We ran r²SCAN with a full core hole on an O atom (neighbours Zn at 1.88 Å (which has 4 O), Ga at 1.88 Å (4 O), Ga at 1.90 Å (5 O); 2.03 Å from the defect) at an O vacancy (charge +2; the missing O was bonded to 1 In, 2 Ga and 1 Zn; nearest metals Ga at 1.9 Å, Zn at 2.2 Å, In at 2.3 Å, Ga at 2.4 Å and Ga at 3.5 Å) in amorphous InGaZnO_x (In/Ga/Zn molar ratio 1/4/1) (broadening of 1 eV, energy axis shifted so the ZnO peak matches experiment) (remark: such values missed their lab check; a learned potential made the glass; includes a lasting rearrangement of the glass) and found that its onset of the O K-edge absorption (where the cross-section reaches 0.25 Mb) is 532.33 eV, its centroid of the O K-edge absorption (over 528 to 548 eV) is 538.72 eV, its peak energy of the O K-edge absorption (1st of 3 peaks) is 534.3 eV, its peak energy of the O K-edge absorption (2nd of 3 peaks) is 538.0 eV and its peak energy of the O K-edge absorption (3rd of 3 peaks) is 541.0 eV.

We ran r²SCAN with a full core hole on an O atom (neighbours Ga at 1.85 Å (which has 4 O), Zn at 1.95 Å (4 O), In at 2.01 Å (5 O)) in low-density a-InGaZnO4 (ρ = 5.24 g/cm³) (sample 6, generated by quenching, no defect introduced, smeared by 1 eV, energy axis anchored to the peak position measured for ZnO) (remark: such values missed their lab check; a learned potential made the glass) and found that its onset of the O K-edge absorption (where the cross-section reaches 0.25 Mb) is 531.74 eV, its centroid of the O K-edge absorption (over 528 to 548 eV) is 538.58 eV, its peak energy of the O K-edge absorption (1st of 3 peaks) is 534.6 eV, its peak energy of the O K-edge absorption (2nd of 3 peaks) is 537.1 eV and its peak energy of the O K-edge absorption (3rd of 3 peaks) is 543.1 eV.

When an O atom (neighbours Zn at 1.90 Å (which has 3 O), Zn at 1.94 Å (4 O), Zn at 1.98 Å (4 O), Zn at 2.03 Å (4 O); 3.02 Å from the defect) at an O vacancy (charge 0; the missing O was bonded to 1 In and 3 Zn; nearest metals In at 2.1 Å, Zn at 2.2 Å, Zn at 2.5 Å, Zn at 2.7 Å and Zn at 3.1 Å) in amorphous In-Zn oxide (In:Zn = 1:5) (1 eV broadening, energy scale calibrated to ZnO's measured peak) is calculated with r²SCAN with a full core hole (remark: such values missed their lab check; a learned potential made the glass; it may ionize in a larger cell), the onset of the O K-edge absorption (where the cross-section reaches 0.25 Mb) is 531.96 eV, the centroid of the O K-edge absorption (over 528 to 548 eV) is 538.69 eV and the peak energy of the O K-edge absorption (the only peak) is 537.7 eV.

When an O atom (neighbours Ga at 1.83 Å (which has 4 O), Zn at 1.92 Å (4 O), Zn at 1.98 Å (5 O), Zn at 2.47 Å (5 O)) in gallium zinc oxide (amorphous, 1 Ga per 2 Zn) (sample 4, generated by quenching, no defect introduced, smeared by 1 eV, energy axis anchored to the peak position measured for ZnO) is calculated with LAK with a full core hole on r²SCAN geometries (remark: such values missed their lab check; a learned potential made the glass), the onset of the O K-edge absorption (where the cross-section reaches 0.25 Mb) is 532.36 eV, the centroid of the O K-edge absorption (over 528 to 548 eV) is 538.70 eV, the peak energy of the O K-edge absorption (1st of 3 peaks) is 535.3 eV, the peak energy of the O K-edge absorption (2nd of 3 peaks) is 537.4 eV and the peak energy of the O K-edge absorption (3rd of 3 peaks) is 544.8 eV.

When an O atom (neighbours Ga at 1.87 Å (which has 5 O), Ga at 1.92 Å (3 O), Zn at 1.93 Å (4 O); 3.07 Å from the defect) at an O vacancy (charge 0; the missing O was bonded to 3 Ga; nearest metals Ga at 1.6 Å, Ga at 1.7 Å, Ga at 2.4 Å, Ga at 2.8 Å and Zn at 3.1 Å) in gallium zinc oxide (amorphous, 2 Ga per 1 Zn) (broadening of 1 eV, energy axis shifted so the ZnO peak matches experiment) is calculated with r²SCAN with half a core hole (remark: such values missed their lab check; a learned potential made the glass; includes a lasting rearrangement of the glass), the onset of the O K-edge absorption (where the cross-section reaches 0.25 Mb) is 531.91 eV, the centroid of the O K-edge absorption (over 528 to 548 eV) is 539.11 eV, the peak energy of the O K-edge absorption (1st of 2 peaks) is 537.8 eV and the peak energy of the O K-edge absorption (2nd of 2 peaks) is 540.6 eV.

When an O atom (neighbours Ga at 1.95 Å (which has 5 O), Zn at 1.97 Å (4 O), In at 2.17 Å (6 O), In at 2.43 Å (6 O)) in amorphous In-Ga-Zn oxide (In:Ga:Zn = 3:1:2) (defect-free, quenched sample 2, 1 eV broadening, energy scale calibrated to ZnO's measured peak) is calculated with LAK with a full core hole on r²SCAN geometries (remark: such values missed their lab check; a learned potential made the glass), the onset of the O K-edge absorption (where the cross-section reaches 0.25 Mb) is 532.05 eV, the centroid of the O K-edge absorption (over 528 to 548 eV) is 538.24 eV, the peak energy of the O K-edge absorption (1st of 5 peaks) is 533.2 eV, the peak energy of the O K-edge absorption (2nd of 5 peaks) is 534.7 eV, the peak energy of the O K-edge absorption (3rd of 5 peaks) is 536.9 eV and the peak energy of the O K-edge absorption (4th of 5 peaks) is 540.0 eV.

When the mean spectrum of 8 random O atoms in indium zinc oxide (amorphous, 5 In per 1 Zn) (sample 2, generated by quenching, no defect introduced, smeared by 1 eV, energy axis anchored to the peak position measured for ZnO) is calculated with r²SCAN with half a core hole (remark: such values missed their lab check; a learned potential made the glass), the onset of the O K-edge absorption (where the cross-section reaches 0.25 Mb) is 531.19 eV, the centroid of the O K-edge absorption (over 528 to 548 eV) is 538.45 eV, the peak energy of the O K-edge absorption (1st of 2 peaks) is 533.6 eV and the peak energy of the O K-edge absorption (2nd of 2 peaks) is 537.9 eV.

We ran LAK with a full core hole on r²SCAN geometries on an O atom (neighbours In at 2.07 Å (which has 5 O), In at 2.13 Å (5 O), In at 2.15 Å (6 O)) in indium zinc oxide (amorphous, 2 In per 1 Zn) (sample 3, generated by quenching, no defect introduced, smeared by 1 eV, energy axis anchored to the peak position measured for ZnO) (remark: such values missed their lab check; a learned potential made the glass) and found that its onset of the O K-edge absorption (where the cross-section reaches 0.25 Mb) is 531.20 eV, its centroid of the O K-edge absorption (over 528 to 548 eV) is 538.37 eV, its peak energy of the O K-edge absorption (1st of 3 peaks) is 533.0 eV, its peak energy of the O K-edge absorption (2nd of 3 peaks) is 538.3 eV and its peak energy of the O K-edge absorption (3rd of 3 peaks) is 547.1 eV.

We ran LAK with a full core hole on r²SCAN geometries on an O atom (neighbours Ga at 1.85 Å (which has 5 O), Ga at 2.08 Å (5 O), In at 2.22 Å (6 O)) in amorphous InGaZnO_x (In/Ga/Zn molar ratio 2/3/1) (sample 6, generated by quenching, no defect introduced, smeared by 1 eV, energy axis anchored to the peak position measured for ZnO) (remark: such values missed their lab check; a learned potential made the glass) and found that its onset of the O K-edge absorption (where the cross-section reaches 0.25 Mb) is 531.47 eV, its centroid of the O K-edge absorption (over 528 to 548 eV) is 538.44 eV, its peak energy of the O K-edge absorption (1st of 3 peaks) is 533.1 eV, its peak energy of the O K-edge absorption (2nd of 3 peaks) is 534.7 eV and its peak energy of the O K-edge absorption (3rd of 3 peaks) is 538.6 eV.